Computed values

r2SCAN+rVV10 predicts that P-3m1 Er2O2Se(0001) on Fm-3m Cs2TeCl6(111) has an ideal work of separation (W_sep) of 0.41 J/m², a minimum distance across the interface d_min of 3.13 Å and an interfacial dipole of 0.97 eV.

r2SCAN+rVV10 predicts that a tetragonal WSi2 (101)/α-B6O (10-11) stack (remark: this method failed a lab check: work of separation) has an ideal work of separation (W_sep) of 3.15 J/m².

r2SCAN+rVV10 gives C2/m SrBi2O4(100) on F-43m BeS(110) an ideal work of separation (W_sep) of 0.45 J/m², a minimum distance across the interface d_min of 1.56 Å and an interfacial dipole of -2.43 eV.

r2SCAN+rVV10 gives a hexagonal Ho (0001)/B2 VTc (111) stack an ideal work of separation (W_sep) of 3.94 J/m², a minimum distance across the interface d_min of 2.53 Å and a contact potential difference Φ(Ho) − Φ(VTc) of -0.87 eV.

r2SCAN+rVV10 gives P-6m2 NbN(10-12) on P3121 Te(10-10) (remark: this method failed a lab check: work of separation) an ideal work of separation (W_sep) of 3.11 J/m².

r2SCAN+rVV10 predicts that a pyrochlore Bi2Ir2O7 (110)/cubic RbAu (110) stack (remark: this method failed a lab check: work of separation) has an ideal work of separation (W_sep) of 1.21 J/m².

r2SCAN+rVV10 gives F-43m GaSb(110) on F-43m BAs(110) an ideal work of separation (W_sep) of 1.28 J/m², a minimum distance across the interface d_min of 2.14 Å and an interfacial dipole of -0.86 eV.

r2SCAN+rVV10 predicts that the Al (111)–SnO (001) interface (remark: this method failed its lab check) has a separation work of 0.55 J/m², an adhesion work (no more than twice the surface energy of the metal) of 0.55 J/m² and a wetting angle θ of 118 °.

r2SCAN+rVV10 predicts that Pd(111) on Sn-ended CaSnO3(010) (orthorhombic perovskite structure) (remark: this method failed a lab check: a work of adhesion's change between two substrates) has a separation work of 1.89 J/m², an adhesion work (no more than twice the surface energy of the metal) of 1.89 J/m² and a wetting angle θ of 90 °.

r2SCAN+rVV10 gives the K (110)–CaO (001) interface (remark: this method failed a lab check: a work of adhesion's change between two substrates) a separation work of 0.18 J/m², an adhesion work (no more than twice the surface energy of the metal) of 0.18 J/m² and a wetting angle θ of 68 °.

r2SCAN+rVV10 gives a fluorite CaF2 (110)/cubic AlAs (110) stack an ideal work of separation (W_sep) of 1.21 J/m², a minimum distance across the interface d_min of 1.80 Å and an interfacial dipole of -2.63 eV.

r2SCAN+rVV10 gives a C15 YPt2 (100)/cubic CaO (100) stack (remark: this method failed a lab check: work of separation) an ideal work of separation (W_sep) of 1.11 J/m².

r2SCAN+rVV10 gives an orthorhombic PtSi (011)/hexagonal BaAg5 (10-10) stack an ideal work of separation (W_sep) of 2.20 J/m², a minimum distance across the interface d_min of 2.39 Å and a contact potential difference Φ(PtSi) − Φ(BaAg5) of 2.19 eV.

r2SCAN+rVV10 gives an orthorhombic CaAg (001)/cubic Yb (100) stack an ideal work of separation (W_sep) of 1.35 J/m² and a minimum distance across the interface d_min of 3.04 Å.

r2SCAN+rVV10 gives a trigonal Sb2Te (0001)/hexagonal ScB2 (0001) stack an ideal work of separation (W_sep) of 1.72 J/m², a minimum distance across the interface d_min of 2.77 Å and a contact potential difference Φ(Sb2Te) − Φ(ScB2) of 0.22 eV.

r2SCAN+rVV10 gives a tetragonal HgCdTe2 (001) [zincblende (100)]/cubic PbTe (100) stack an ideal work of separation (W_sep) of 0.46 J/m², a minimum distance across the interface d_min of 3.36 Å and an interfacial dipole of -0.10 eV.